DFT results

Within r2SCAN+rVV10, Nb3 cluster adsorbed on monolayer MoSe<sub>2</sub> (lowest in energy among the heaped or upright isomers) (remark: the heaped form may be barely stable, or a saddle) is found to have a d<sub>min</sub>(Nb-Nb) in the cluster of 2.21 Å, a min. distance to a surface selenium atom of 2.67 Å, a cluster charge by Bader (QTAIM) partitioning of 0.81 e, a net Hirshfeld spin moment of the cluster of 0.7 Bohr magnetons and an adhesion energy of the cluster to the support, without cluster relaxation energy (positive = attractive) of 2.47 eV.

a 2-atom Nb cluster on bare NiSi(010) (Pnma setting, b the shortest axis) (lowest-energy configuration found, surface reaction allowed) was studied in r2SCAN+rVV10 (remark: it reacts with the surface, and a lower structure may well be missing; the thin slab distorts; the surface is metastable, as it has a lower form), where its d<sub>min</sub>(Nb-Nb) in the cluster equals 2.88 Å, its min. distance to a surface nickel atom equals 2.51 Å, its cluster charge by Bader (QTAIM) partitioning equals 1.84 e, its net Hirshfeld spin moment of the cluster equals 0.0 Bohr magnetons and its adhesion energy of the cluster to the support, without cluster relaxation energy (positive = attractive) equals 11.75 eV.

a 2-atom Nb cluster on hydroxylated monoclinic HfO2(-111), with 2.3 terminal OH and 2.3 bridging OH per nm² (lowest heaped or upright form) was studied in r2SCAN+rVV10 (remark: the heaped form may be barely stable, or a saddle), where its d<sub>min</sub>(Nb-Nb) in the cluster equals 2.11 Å, its min. distance to a surface oxygen atom equals 2.24 Å, its cluster charge by Bader (QTAIM) partitioning equals 0.38 e, its net Hirshfeld spin moment of the cluster equals 2.1 Bohr magnetons and its adhesion energy of the cluster to the support, without cluster relaxation energy (positive = attractive) equals 1.90 eV.